DFT results

Task: estimate the r²SCAN result for amorphous 67.5HfO2·32.5La2O3 (remark: a learned potential made the glass).
Answer: static dielectric constant 22.8

Task: estimate the r2SCAN+rVV10 result for amorphous As29Ge27Si12Te32 (remark: a learned potential made the glass).
Answer: density 4.981 g/cm³, Young's modulus 31.7 GPa, mean coordination 3.08, mean bond length 2.554 Å and formation energy 0.0696 eV/atom

Q: What does r²SCAN give for amorphous Ta35Hf30Si29Zr6 oxide (remark: a learned potential made the glass)?
A: The static dielectric constant is 12.7.

Task: estimate the r2SCAN with HSE06's shift result for amorphous 56.2SnO2·25.8SiO2·12.4Al2O3·5.6ZrO2 (remark: a learned potential made the glass).
Answer: refractive index at 633 nm 1.854

Q: What does r²SCAN give for amorphous 57.7La2O3·37.4HfO2·4.9Al2O3 (remark: a learned potential made the glass)?
A: The static dielectric constant is 22.3.

Task: estimate the r2SCAN+rVV10 result for amorphous 57.5Ta2O5·42.5MgO (remark: a learned potential made the glass).
Answer: density 7.185 g/cm³, Young's modulus 101 GPa, mean coordination of the cations 5.62, mean bond length 1.989 Å and formation energy -3.04 eV/atom

Task: estimate the r²SCAN result for amorphous 64.3SiO2·17P2O5·18.7TiO2 (remark: a learned potential made the glass).
Answer: static dielectric constant 5.72

Q: What does r2SCAN+rVV10 give for a-Ge20As50Se30 (remark: a learned potential made the glass)?
A: The density is 4.676 g/cm³, the Young's modulus is 27.7 GPa, the mean coordination is 2.91, the mean bond length is 2.455 Å and the formation energy is -0.0107 eV/atom.

Task: estimate the r2SCAN+rVV10 result for amorphous Hf40Al35Zr25 oxynitride with 47% N (remark: a learned potential made the glass).
Answer: density 6.790 g/cm³, Young's modulus 161 GPa, mean coordination of the cations 5.23, mean bond length 2.055 Å and formation energy -2.56 eV/atom

Task: estimate the r²SCAN result for amorphous 56Al2O3·44La2O3 (remark: a learned potential made the glass).
Answer: static dielectric constant 15.3

Task: estimate the r²SCAN result for amorphous 77ZnO·23HfO2 (remark: a learned potential made the glass).
Answer: static dielectric constant 15.2

Task: estimate the r2SCAN+rVV10 result for amorphous Hf65Ta20Al15 oxide (remark: a learned potential made the glass).
Answer: density 8.489 g/cm³, Young's modulus 144 GPa, mean coordination of the cations 6.07, mean bond length 2.051 Å and formation energy -3.51 eV/atom

Task: estimate the r2SCAN+rVV10 result for amorphous 57.5HfO2·14.9Y2O3·27.6SiO2 (remark: a learned potential made the glass).
Answer: density 6.732 g/cm³, Young's modulus 118 GPa, mean coordination of the cations 5.79, mean bond length 2.086 Å and formation energy -3.58 eV/atom

Task: estimate the r²SCAN result for amorphous Si75Zr25 oxynitride with 56% N (remark: a learned potential made the glass).
Answer: static dielectric constant 9.96

Q: What does r²SCAN give for amorphous 58.1HfO2·11.7Y2O3·17.9ZrO2·12.3SiO2 (remark: a learned potential made the glass)?
A: The static dielectric constant is 18.2.

Task: estimate the r2SCAN+rVV10 result for amorphous 31.5Al2O3·29.8La2O3·38.7MgO (remark: a learned potential made the glass).
Answer: density 4.577 g/cm³, Young's modulus 98.9 GPa, mean coordination of the cations 5.29, mean bond length 2.176 Å and formation energy -3.35 eV/atom